Calculations on oxygen vacancy (V_O) close to the interface between amorphous Al2O3 and amorphous SiO2 (0.9 Å into the amorphous SiO2 from interface 1, total charge 0, reaction: Si-Si + a free H atom → Si• + H-Si, or a bridge of H) with LC-ωPBE (remark: one path at one site in one model; not checked against measurements) yield an energy of the transition state relative to the neutral site alone and a free H atom of 0.13 eV and an energy of the final state relative to the neutral site alone and a free H atom of -0.21 eV.